Simulation summary

r²SCAN+rVV10 with HSE06 band edges predicts that Sn vacancy in Ba3Sn2P4 (P21/c) (site 4e at 0.35 0.62 0.41) (remark: further charges may be stable) has a no. of unpaired electrons for defect charge +2 of 0.00, a no. of unpaired electrons for defect charge 0 of 0.00, a no. of unpaired electrons for defect charge -2 of 0.00, a no. of unpaired electrons for defect charge -3 of 1 and a no. of unpaired electrons for defect charge -4 of 0.00.
DFT-r2SCAN gives a nearest-neighbor Ta_{Hf}–Mg_{Hf} pair in polar orthorhombic HfO2 (Pca21) (remark: the host may rearrange around Mg_Hf–Ta_Hf(+1)) a (−1/+1) charge transition level above the VBM of 0.36 eV.
DFT-r2SCAN gives a configurationally random alloy of Gd0.75Ho0.25TaO4 (P2/c) an energy of mixing of 1.1 meV atom⁻¹, an interaction parameter Ω of 0.037 eV per shared site, a net spin magnetic moment excluding Ho 4f moments of 0.00 Bohr magnetons per atom, a crystal density of 8.96 g cm⁻³ and a unit-cell volume increase over the Vegard value of 0.0 %.
DFT-HSE06 predicts that Hg on S's site in Rb2Hg3S4 (Ibam) has a (0/+2) charge transition level above the VBM of 1.62 eV, a (0/+2) charge transition level below the CBM of 1.10 eV, a (−2/0) charge transition level above the VBM of 2.30 eV and a (−2/0) charge transition level below the CBM of 0.43 eV.